Simulation summary

clean (010) face of orthorhombic NiSi (Pnma, shortest axis b), surface Ni atom (bonded to H and 4 Si, and to C and B of the adsorbate; 0.2 Å above the adsorbate-free surface's top heavy atom) beside intact adsorbed BMe3, adsorbate coverage of 0.89 per nm² by RPBE ΔSCF on r2SCAN+rVV10 geometries (remark: its lab check passed, but had no case like this; the thin slab distorts; the surface is metastable, as it has a lower form) -> binding energy offset of the nickel 2p3/2 photoemission peak from the substrate's own peak -0.57 eV